DFT results

Ag (space group No. 225), niobium replacing silver at the intrinsic stacking fault on the (111) plane
functional: r2SCAN meta-GGA
magnetic moment of Nb (on the site nearest the fault plane): 1.59 μB
magnetic moment of Nb (far from the fault): 1.46 μB